PBEsol with a finer k-mesh on r2SCAN+rVV10 geometries predicts that an MFM capacitor at V = 0 (film: Pca21 HfO2 (001), both electrodes: TiN (111) with Ti termination) (8 cation planes thick, rock-salt TiN strained to fit the film, abrupt single-domain model, polarization counted from cubic fluorite, with 1/2 F added for each outermost cation at its top interface, polarized away from the top interface) (remark: not checked against measurements; includes any change in the interface's reconstruction) has an energy change from the stoichiometric interface (relative to F2 at 0 K, uncorrected) of -4.34 eV per F added.